ordered Ga0.75Al0.25P0.25As0.75 (Pmm2, orthorhombic), +1.5% uniaxial strain along [010] | PBEsol+D3 | energy relative to the unstrained structure: 1.862 meV/atom | axial stress under uniaxial loading (tensile positive): 1.664 GPa